DFT results

According to transition-state theory on optB88-vdW//r²SCAN+rVV10 (no better than guessing on published processes), the initial uptake of tetrakis(dimethylamido)molybdenum after the inhibitor acetic acid (100 Pa; a layer with a one-molecule gap in each cell wherever it stays) on clean Mo(110) vs. amorphous SiO2 with 4.1 OH/nm² (precursor pressure at the surface 10 Pa) (remark: r2SCAN+rVV10 missed its lab check on sticking probabilities; first steps on ideal surfaces, not a film's selectivity; one patch of a glass that a learned potential made; the slab has a lower form; this approach missed its lab check on selectivity; uptake on SiO2 is rough) has a log10(R_Mo(110)/R_SiO2) for uptake at 150 °C of 0.0.